normal spinel magnesium aluminate, point defect Nb_Al by r²SCAN → distance from the Nb atom to its nearest neighbour, O (charge +1) 2.03 Å, displacement of the Nb atom from the lattice site (charge +1) 0.00 Å, distance from the Nb atom to its nearest neighbour, O (charge 0) 2.10 Å, displacement of the Nb atom from the lattice site (charge 0) 0.00 Å, distance from the Nb atom to its nearest neighbour, O (charge -1) 2.20 Å, displacement of the Nb atom from the lattice site (charge -1) 0.01 Å
cubic SrTiO3 (space group Pm-3m), Nb on Sr's site by DD-RSH-CAM → distance from the Nb atom to its nearest neighbour, O (charge +3) 1.93 Å, displacement of the Nb atom from the lattice site (charge +3) 0.62 Å, distance from the Nb atom to its nearest neighbour, O (charge +2) 1.99 Å, displacement of the Nb atom from the lattice site (charge +2) 0.86 Å, distance from the Nb atom to its nearest neighbour, O (charge +1) 2.07 Å, displacement of the Nb atom from the lattice site (charge +1) 0.84 Å